DFT results

Mg₉In₂Bi in P4/mmm, No. 123; r2SCAN meta-GGA; In 5s PDOS at E_F (states/eV/In atom) 0.053; In 5p PDOS at E_F (states/eV/In atom) 0.66; Bi 6s PDOS at E_F (states/eV/Bi atom) 0.026; Bi 6p PDOS at E_F (states/eV/Bi atom) 0.34
CaZrP in P4/nmm, No. 129; r2SCAN meta-GGA; Ca 3d PDOS at E_F (states/eV/Ca atom) 0.12; Zr 4d PDOS at E_F (states/eV/Zr atom) 0.56; P 3p PDOS at E_F (states/eV/P atom) 0.025
ZrPdAg in P6₃/mmc, No. 194; r2SCAN meta-GGA; Zr 4d PDOS at E_F (states/eV/Zr atom) 1.16; Pd 4d PDOS at E_F (states/eV/Pd atom) 0.13; Ag 4d PDOS at E_F (states/eV/Ag atom) 0.084
Zr5NiSb9 in P4/n; r2SCAN meta-GGA; Zr 4d PDOS at E_F (states/eV/Zr atom) 0.61; Ni 3d PDOS at E_F (states/eV/Ni atom) 0.51; Sb 5s PDOS at E_F (states/eV/Sb atom) 0.018; Sb 5p PDOS at E_F (states/eV/Sb atom) 0.19
Sc10In3Bi3 in P-62m; r2SCAN meta-GGA; Sc 3d PDOS at E_F (states/eV/Sc atom) 0.65; In 5s PDOS at E_F (states/eV/In atom) 0.004; In 5p PDOS at E_F (states/eV/In atom) 0.14; Bi 6s PDOS at E_F (states/eV/Bi atom) 0.006; Bi 6p PDOS at E_F (states/eV/Bi atom) 0.047
MgPtGa₅ in P4/mmm, No. 123; r2SCAN meta-GGA; Pt 5d PDOS at E_F (states/eV/Pt atom) 0.22; Ga 4s PDOS at E_F (states/eV/Ga atom) 0.12; Ga 4p PDOS at E_F (states/eV/Ga atom) 0.23
InSe in I4/mmm, No. 139; r2SCAN meta-GGA; In 5s PDOS at E_F (states/eV/In atom) 0.029; In 5p PDOS at E_F (states/eV/In atom) 0.008; Se 4p PDOS at E_F (states/eV/Se atom) 0.040
YPd2CuAl4 in R-3m; r2SCAN meta-GGA; Y 4d PDOS at E_F (states/eV/Y atom) 0.75; Pd 4d PDOS at E_F (states/eV/Pd atom) 0.15; Cu 3d PDOS at E_F (states/eV/Cu atom) 0.083; Al 3p PDOS at E_F (states/eV/Al atom) 0.31